First-principles data

CdNi2TeO6 in R3, #146 by HSE06, on the structure from r²SCAN+U -> high-frequency dielectric constant (HSE06) 4.22
BiSc2O2 in I4/mmm, #139, (103) slab by r2SCAN meta-GGA -> vacuum work function 3.76 eV
ferrous titanate in P-1, #2, gap: own, wavelength: 589, thickness: 500 by r²SCAN+U with independent particles and r²SCAN+U's gap -> spread of the absorption onset energy E_onset between polarisations 0.02 eV, linear absorption coefficient at a wavelength of 589 nm 4.18 per μm, photovoltaic efficiency limit for an absorber thickness of 500 nm 20.3 %, ion-clamped dielectric constant within the independent-particle approximation (IPA) 5.73
Ba3ZnO4 in R-3c by r²SCANh -> computed direct gap E_g^dir 3.34 eV, computed band gap with SOC 3.27 eV, mass per unit volume 6.06 g/cm3, energy above the lowest-energy combination of other phases 31 meV atom⁻¹
MgAg3Sn in Cmcm, #63 by r²SCAN+rVV10 -> net magnetization 0.00 μB per atom
Al4SiO8 in C2/m by Boltzmann equation in the hybrid HSE06 -> relative weight of the Wigner coherence term in κ_lat at 300 K (BTE with the HSE06 hybrid functional) 1.94 %, max-to-min anisotropy ratio of the phonon thermal conductivity at 300 K from HSE06 BTE calculations 2.48, phonon thermal conductivity κ_ph in the direction where it is lowest, from the Boltzmann equation with HSE06 at 300 K 17.25 W/(m·K), average fractional linewidth Γ/ω at T = 300 K from the HSE06 phonon BTE 1.00 %, Tr(κ_ph)/3 at 300 K at the HSE06 level 28.3 W/(m·K)
La4Ga6O15 in Ima2, #46 by r2SCAN meta-GGA -> mean sound velocity (Debye average) 3.26 km/s, highest acoustic velocity v_max over all propagation directions 6.14 km/s, speed of the slowest acoustic mode in its slowest direction 2.49 km/s, longitudinal acoustic impedance of the polycrystalline aggregate 34.3 MRayl, Cahill minimum thermal conductivity κ_min at 300 K 0.99 W/(m·K)
Bi24O33(AsO4)2 in P222, #16, (011) slab by r2SCAN meta-GGA (remark: perhaps lowered by a distortion) -> E_surf 0.68 J m⁻²
ZnNiMnO4 in Imma, #74 by r²SCAN+U -> bulk modulus K 183 GPa
MgNiGe2O6 in C2/c, #15 by r2SCAN meta-GGA (remark: without scattering by spins) -> κ_lat along the a axis at 300 K from the phonon Boltzmann equation in r2SCAN 11.05 W/(m·K), phonon thermal conductivity along b at 300 K from r²SCAN Boltzmann transport calculations 10.65 W/(m·K), lattice thermal conductivity κ_L in the c direction at 300 K from the phonon BTE with the r2SCAN functional 16.79 W/(m·K), directionally averaged lattice thermal conductivity κ_l at 300 K for a monoisotopic composition (Peierls–Boltzmann equation, r2SCAN) 13.41 W/(m·K), maximum directional lattice thermal conductivity at 300 K from the Boltzmann transport equation with r2SCAN 18.08 W/(m·K)
CaLa2Co in R3m, #160 by r2SCAN meta-GGA (remark: the magnetic order is undecided) -> net magnetization 0.09 μB per atom
BaCuInF7 in C2/c, #15 by HSE06 hybrid DFT (remark: without scattering by spins) -> κ_lat (a axis, 300 K, HSE06 BTE) 1.58 W/(m·K), lattice contribution to the thermal conductivity along b at 300 K (Boltzmann transport, HSE06 hybrid functional) 1.34 W/(m·K), HSE06 κ_ph(300 K) along the crystallographic c axis from the Peierls–Boltzmann equation 1.48 W/(m·K), mean phonon thermal conductivity κ_ph at 300 K for isotopically pure material (Boltzmann transport, HSE06) 1.30 W/(m·K), BTE-calculated κ_latt in the direction of easiest heat flow at 300 K (DFT-HSE06) 1.72 W/(m·K)
YRh3Si2 in Imma by r2SCAN meta-GGA -> mass per unit volume 7.99 g/cm3, energy above the lowest-energy combination of other phases -37 meV atom⁻¹, E_coh per atom 6.09 eV atom⁻¹, N(E_F) 0.16 per eV per atom
ZrSn4O10 in P-1, #2, (012) slab by r2SCAN meta-GGA -> E_surf 1.43 J m⁻²
Pd2SnSe3 in P-3m1, #164 by r²SCAN+rVV10 -> computed energy gap 0.00 eV
Ba2LuCuO4 in P4/mmm, #123 by r2SCAN meta-GGA -> computed energy gap 2.05 eV
Ti3NbAl2 in P-3m1, #164 by r²SCAN+rVV10 -> computed energy gap 0.00 eV
BiIn2Te3 in Immm, #71 by r²SCAN+rVV10, with independent particles -> imaginary refractive index k of the film at 193 nm 1.62, thin-film refractive index (n) at λ = 193 nm 1.35
HfCrB4 in P6/mmm, #191 by r2SCAN meta-GGA -> net magnetization 0.35 μB per atom
ZrSnO4 in Cmmm by r2SCAN meta-GGA -> optical permittivity ε_opt 4.32, lowest optical phonon frequency ω_opt(Γ) 124 cm-1, highest zone-centre phonon wavenumber with the longitudinal-optical (LO) correction 765 cm-1
YSbTe in P4/nmm, #129 by r²SCAN+rVV10 -> net magnetization 0.00 μB per atom
CuIn3Sb2Te2 in P-4m2, #115 by an independent-particle absorption spectrum (r²SCAN, shifted to HSE06's gap) -> computed blueshift of the optical absorption onset from the electronic band gap 0.04 eV, Δn at 589 nm 0.296, refractive index at 589 nm 3.65
CaTaN2 in R-3m, #166, wavelength: 633, thickness: 10 by DFT (PBEsol) -> reflectivity difference ΔR between polarisations at λ = 633 nm 24 points, ⟨σ_abs⟩/V over the 400–700 nm band for a small sphere in H₂O 17.2 μm² per μm³, ⟨σ_abs⟩/V over the 700–1350 nm band for a small sphere in H₂O 18.3 μm² per μm³, imaginary part of the interband dielectric function averaged over 800–2500 nm 1.6
YSc2S4 in Cmmm, spin-orbit: if heavy by phonons alone in r²SCAN, at 300 K -> resistivity due to electron-phonon scattering at 300 K 25.73 μΩ·cm, electronic mean free path ℓ at T = 300 K from r²SCAN, with any spin–orbit coupling correction included 10.0 nm
ErMnSi in Pnma, #62 by r2SCAN meta-GGA (remark: 4f moments left out) -> net magnetization 0.00 μB per atom
PbS2 in P63mc by optB86b-vdW -> cell volume per atom 23.7 A^3/atom
Ti5VFe4 in P4/mmm, (111) surface by r2SCAN meta-GGA -> E_surf 2.48 J m⁻²
Tl2Mn2O7 in Fd-3m, (211) surface by r2SCAN meta-GGA -> E_surf 1.31 J m⁻²
BaAl4O7 in C2/c, #15 by HSE06 hybrid DFT -> cell volume per atom 13.8 A^3/atom
LuGeO3Cl in C2/m by HSE06 hybrid DFT -> cell volume per atom 14.0 A^3/atom
DyCoSn in Pnma, #62 by r²SCAN, with independent particles -> imaginary refractive index k of the film at 193 nm 2.16, thin-film refractive index (n) at λ = 193 nm 1.55
Ba4Mo3O10 in I4/mmm by r2SCAN meta-GGA -> maximum magnetic moment on an individual atom 0.90 μB, magnetisation μ_0M 0.00 T, Fermi-level spin polarization magnitude 0.00 %